{"formula": "NiPd11Tl4H3", "sg": "P4mm", "xc": "r²SCAN", "remark": "the magnetic order is undecided", "net magnetization [μB/atom]": 0.0}
{"formula": "Ti2RuO5", "sg": "Cc", "xc": "r2SCAN+U", "net magnetization [μB/atom]": 0.0}
{"formula": "ThVB4", "sg": "Cmmm", "xc": "r²SCAN", "net magnetization [μB/atom]": 0.0}
{"formula": "BaNb2Co2As4", "sg": "Imma", "xc": "r²SCAN", "net magnetization [μB/atom]": 0.0}
{"formula": "PtAgC", "sg": "P-1", "xc": "r²SCAN", "net magnetization [μB/atom]": 0.0}
{"formula": "Sb2PoTe2", "sg": "R-3m", "xc": "r2SCAN+rVV10", "net magnetization [μB/atom]": 0.0}
{"formula": "Ba3Zn2O5", "sg": "P21/c", "xc": "r2SCAN+rVV10", "net magnetization [μB/atom]": 0.0}
{"formula": "Cu2Hg2O5", "sg": "P42/m", "xc": "r2SCAN+rVV10", "remark": "the magnetic order is undecided", "net magnetization [μB/atom]": 0.0}
{"formula": "SrTiNb2N5", "sg": "Cmcm", "xc": "r2SCAN+rVV10", "net magnetization [μB/atom]": 0.0}
{"formula": "FeB3", "sg": "P21/m", "xc": "r²SCAN", "net magnetization [μB/atom]": 0.0}
{"formula": "MgAl2TiO6", "sg": "R3", "xc": "r²SCAN", "net magnetization [μB/atom]": 0.0}
{"formula": "Ba2SnSiAs4", "sg": "I-42m", "xc": "r2SCAN+rVV10", "net magnetization [μB/atom]": 0.0}
{"formula": "Y3O4", "sg": "P21/c", "xc": "r2SCAN+rVV10", "net magnetization [μB/atom]": 0.0}
{"formula": "La4Ti2TcO12", "sg": "R-3", "xc": "r2SCAN+U", "net magnetization [μB/atom]": 0.0}
{"formula": "BaScCo3", "sg": "P3m1", "xc": "r²SCAN", "net magnetization [μB/atom]": 0.8}
{"formula": "Hf3Ni3Bi4", "sg": "I-43d", "xc": "r²SCAN", "net magnetization [μB/atom]": 0.0}